First-principles data

## tetragonal BaGe₂PdSi (No. 107), (100) surface plane, 4.5 Å film
HSE06 results
workfunction: 3.53 eV

## orthorhombic Ga₂Ru (No. 70), (001) surface plane, 8.7 Å film
LDA results
workfunction: 4.48 eV